| compound | case | functional | remark | energy of the saddle point relative to the starting site (without zero-point energy) [eV] |
|---|---|---|---|---|
| inward diffusion of Si at the Al-terminated Al3Ti(110) surface | 1.4 Si atoms/nm², from its most stable site up to 2.15 Å deep to that 2.15 to 5 Å deep | BEEF-vdW on rescaled rev-vdW-DF2 geometries | not checked against measurements; metastable, as a structure with a displaced host atom lies over 1 eV lower; a lower minimum on the outer side makes the barrier from there higher; the saddle leads to a state with a displaced host atom; not the effective barrier, as the route passes a lower minimum that would trap the atom | 0.86 |
| O out-diffusion at the Al/Ni-terminated NiAl(110) surface | the most weakly bound atom of an adsorbed layer of 5.7 O atoms/nm² (4 per cell), with the others left on the surface, from its most stable site 2.15 to 4.3 Å deep to that up to 2.15 Å deep | rev-vdW-DF2 | not checked against measurements; not the effective barrier, as the route passes a lower minimum that would trap the atom | 0.25 |
| outward diffusion of N at the Si/Ti-terminated C54-TiSi₂(131) surface | axes a < b < c, the most weakly bound atom of an adsorbed layer of 9.5 N atoms/nm² (7 per cell), with the others left on the surface, from its most stable site 2.15 to 4.3 Å deep to that up to 2.15 Å deep | BEEF-vdW on rescaled rev-vdW-DF2 geometries | not checked against measurements; the layer reconstructs the surface, and other reconstructions may be lower; not the effective barrier, as the route passes a lower minimum that would trap the atom | 0.08 |
| Si out-diffusion at the Al/Ru-terminated RuAl(110) surface | 1.3 Si atoms/nm², from its most stable site 2.15 to 4.3 Å deep to that on the surface | RPBE on rescaled rev-vdW-DF2 geometries | not checked against measurements; metastable, as a structure with a displaced host atom lies over 1 eV lower; the saddle leads to a state with a displaced host atom; not the effective barrier, as the route passes a lower minimum that would trap the atom | 0.10 |
| inward diffusion of H at the Ni/Si-terminated NiSi(111) surface | axes b < a < c, the most weakly bound atom of an adsorbed layer of 10.4 H atoms/nm² (8 per cell), with the others left on the surface, from its most stable site up to 2.15 Å deep to that 2.15 to 4.3 Å deep | r2SCAN+rVV10 on rescaled rev-vdW-DF2 geometries | not checked against measurements; not the effective barrier, as the route passes a lower minimum that would trap the atom | 0.86 |
| out-diffusion of O toward the ferromagnetic Ni(111) surface | the most weakly bound atom of an adsorbed layer of 4.2 O atoms/nm² (2 per cell), with the others left on the surface, from its most stable site 2.15 to 4.3 Å deep to that up to 2.15 Å deep | rev-vdW-DF2 | not checked against measurements; not the effective barrier, as the route passes a lower minimum that would trap the atom | 1.07 |
| inward migration of boron at the Si/Ti-terminated (210) surface of TiSi | axes b < c < a, 1.0 B atoms/nm², from its most stable site on the surface to that up to 2.15 Å deep | rev-vdW-DF2 | not checked against measurements; the saddle leads to a state with a displaced host atom; not the effective barrier, as the route passes a lower minimum that would trap the atom | 0.53 |